{"compound": "thortveitite-type Ca2As2O7", "method": "HSE06", "calculated energy band gap [eV]": 5.75}
{"compound": "B1 InAs", "method": "r2SCAN+rVV10", "calculated energy band gap [eV]": 0.00, "lab value": "InAs (zincblende, F-43m): band gap = 0.35 eV (300 K)"}
{"compound": "ordered Mg0.25Zn0.75Se0.9375S0.0625", "space_group": "Cm", "method": "r2SCANh", "calculated energy band gap [eV]": 2.81}
{"compound": "Cu2 S2 Se2 Si1 Zn1", "space_group": "P1", "method": "an optimally tuned hybrid with spin-orbit coupling", "calculated energy band gap [eV]": 2.58}
{"compound": "Au1 Cu1 Te4", "space_group": "P2/c", "method": "r2SCAN+rVV10", "calculated energy band gap [eV]": 0.00}
{"compound": "O3 Ti1 Tl2", "space_group": "Pnma", "method": "HSE06", "calculated energy band gap [eV]": 2.56}
{"compound": "orthorhombic CaBr2", "method": "G0W0 with spin-orbit coupling", "calculated energy band gap [eV]": 7.42}
{"compound": "Os1 S1 Sb1", "space_group": "P21/c", "method": "HSE06", "calculated energy band gap [eV]": 1.91, "lab value": "band gap = 1.2 eV (thermal gap, from data above 700 K, resistivity vs temperature)"}
{"compound": "Cd2In2S5", "space_group": "R3m", "method": "HSE06", "calculated energy band gap [eV]": 1.27}
{"compound": "Nb5 O9 Sr2", "space_group": "P4/mmm", "method": "PBEsol", "calculated energy band gap [eV]": 0.00}
{"compound": "CaSc2O4", "space_group": "Cmcm", "method": "HSEsol", "calculated energy band gap [eV]": 4.43}
{"compound": "Ba2ZnSe3", "space_group": "Pnma", "method": "HSE06", "calculated energy band gap [eV]": 2.62}
{"compound": "Cd2 Li2 O9 W2", "space_group": "P-3c1", "method": "HSE06", "calculated energy band gap [eV]": 3.93}
{"compound": "Sc3Zr2Sb3", "space_group": "P63/mcm", "method": "r2SCAN", "calculated energy band gap [eV]": 0.00}
{"compound": "cryolite-type Na3CuF6", "space_group": "P21/c", "method": "HSE06", "calculated energy band gap [eV]": 4.28}
{"compound": "Ga1 O4 Sc1 Zn1", "space_group": "C2/m", "method": "r2SCAN+rVV10", "calculated energy band gap [eV]": 3.12}